First-principles data

- orthorhombic WP2(010)/tetragonal Cu2HgSiTe4(001) stack: r²SCAN+rVV10 minimum interfacial distance 2.23 Å, interface dipole barrier 0.65 eV
- F-43m ZnSe(110) on F-43m AlAs(110): r²SCAN+rVV10 with HSE06 band edges VBM of ZnSe relative to AlAs -0.53 eV, CBM of ZnSe relative to AlAs -0.17 eV; vs experiment: the interface of AlAs with ZnSe: valence band offset 0.2 eV (in size, (001) face, Se-rich interface)
- hexagonal Tb(10-10)/cubic CdS(110) stack: r²SCAN+rVV10 minimum interfacial distance 2.62 Å, interface dipole barrier -0.97 eV
- I4/mmm BaO2(001) on Pnma YScO3(100): r²SCAN+rVV10 ideal work of separation (W_sep) 0.80 J/m², minimum interfacial distance 2.32 Å, interface dipole barrier -0.89 eV
- tetragonal AlInAs2(100) [zincblende (110)]/tetragonal AlGaAs2(112) [zincblende (110)], fit 4: r²SCAN+rVV10 (remark: not checked against measurements) VBM of AlInAs2 relative to AlGaAs2 0.13 eV, CBM of AlInAs2 relative to AlGaAs2 -0.11 eV
- ZrPd3/6H-SiC(0001) metal-semiconductor junction: r²SCAN with HSE06 band edges (remark: this method failed its lab check) Schottky barrier height for electrons 1.12 eV, Schottky barrier height for holes 1.79 eV
- β-Al0.25Ga1.75O3–β-Al1.25In0.5Ga0.25O3 heterointerface grown on β-Ga2O3(−201): a dielectric-dependent hybrid with spin–orbit coupling (remark: this method failed a lab check: barrier for holes) VBM of β-Al0.25Ga1.75O3 relative to β-Al1.25In0.5Ga0.25O3 -0.120 eV
- rhombohedral Pt2Te3(0001) on top of cubic MgO(100): r²SCAN+rVV10 with HSE06 band edges (remark: this method failed a lab check: a barrier's change between two metals on one substrate) Schottky barrier height for electrons 4.61 eV, Schottky barrier height for holes 2.08 eV
- orthorhombic ZrO2(100)/rhombohedral Ge4As2Te7(0001) stack: r²SCAN+rVV10 ideal work of separation (W_sep) 0.18 J/m², minimum interfacial distance 3.07 Å, interface dipole barrier 0.28 eV
- orthorhombic Ca3VN3(100)/cubic Ho2O3(100) stack: r²SCAN+rVV10 ideal work of separation (W_sep) 2.11 J/m², minimum interfacial distance 2.13 Å, interface dipole barrier -1.74 eV
- SrHfO3–Ba0.5Ca0.5SnO3 heterointerface grown on Ba0.5Ca0.5SnO3(001): a dielectric-dependent hybrid with spin–orbit coupling (remark: this method failed a lab check: barrier for electrons) CBM of Ba0.5Ca0.5SnO3 relative to SrHfO3 -2.626 eV
- cubic Si(110)/tetragonal ZnSnP2(110): r²SCAN+rVV10 with dielectric-dependent hybrid r²SCAN band edges (remark: not checked against measurements) VBM of Si relative to ZnSnP2 0.07 eV, CBM of Si relative to ZnSnP2 -0.60 eV
- HfO2 covered by largely disordered Y3Hf, with 4.5 interfacial O atoms per nm²: r2SCAN meta-GGA (remark: a learned potential made the glass) metal work function after separation from the dielectric 3.058 eV
- trigonal GeO2(10-10)/cubic Nb(110) stack: r²SCAN+rVV10 (remark: this method missed its lab check) out-of-plane static permittivity of the film's bulk crystal 6.02, bulk electronic dielectric constant of the film material normal to the interface 2.99
- RhTe2/WSSe monolayer (S side down) contact: r²SCAN+rVV10 unrelaxed work of separation W_sep 0.304 J/m², interlayer distance 3.362 Å, contact work function 5.195 eV, vacuum-level shift ΔE_vac upon sheet adsorption -0.985 eV
- cubic MgAu(110)/cubic Al(110) stack: r²SCAN+rVV10 ideal work of separation (W_sep) 1.76 J/m², minimum interfacial distance 2.53 Å, work function of MgAu minus that of Al -0.03 eV
- P-421m BaS3(001) on I4/mmm PbF4(001): r²SCAN+rVV10 with HSE06 band edges VBM of BaS3 relative to PbF4 2.94 eV, CBM of BaS3 relative to PbF4 1.63 eV
- hexagonal Ta4AlC3(0001)/cubic SrTiO3(100) stack: r²SCAN+rVV10 (remark: this method failed a lab check: work of separation) ideal work of separation (W_sep) 2.85 J/m²
- GaAs/In0.3125Al0.6875P on GaAs(110): HSE06 with spin–orbit coupling CBM of In0.3125Al0.6875P relative to GaAs 0.050 eV, VBM of GaAs relative to In0.3125Al0.6875P 0.817 eV, calculated band gap E_g of GaAs 1.304 eV, calculated band gap E_g of In0.3125Al0.6875P 2.172 eV
- ErPt3 on InGaP2(110): r²SCAN with HSE06 band edges (remark: this method failed its lab check; 4f levels left out) Schottky barrier height for electrons 0.76 eV, Schottky barrier height for holes 0.98 eV
- PbHf0.5Ge0.5O3–YScO3 heterointerface grown on PbHf0.5Ge0.5O3(001): a dielectric-dependent hybrid with spin–orbit coupling VBM of PbHf0.5Ge0.5O3 relative to YScO3 0.644 eV, calculated band gap E_g of PbHf0.5Ge0.5O3 3.421 eV, calculated band gap E_g of YScO3 6.596 eV
- hexagonal Ta2AlC(0001)/rhombohedral Sr3V2O8(0001) stack: r²SCAN+rVV10 (remark: this method failed a lab check: work of separation) ideal work of separation (W_sep) 1.02 J/m²
- Fd-3m SrPd2(110) on Fm-3m Mg2Ge(110): r²SCAN+rVV10 with HSE06 band edges (remark: this method failed a lab check: a barrier's change between two metals on one substrate) Schottky barrier height for electrons 0.26 eV, Schottky barrier height for holes 0.16 eV
- cubic HoTl(100) on top of tetragonal AlInP2(001) [zincblende (100)]: r²SCAN+rVV10 with HSE06 band edges (remark: this method failed a lab check: a barrier's change between two metals on one substrate; 4f levels left out) Schottky barrier height for electrons 0.56 eV, Schottky barrier height for holes 1.63 eV